{"formula": "cubic indium monophosphide", "sg": "F4̄3m", "case": "point defect C_P, tetrahedral T_d center with net charge -1", "xc": "PBEsol at r2SCAN's lattice", "mean distance from C to 4 In neighbours (for the defect's C, 64-site cell, one k-point) [Å]": 2.227}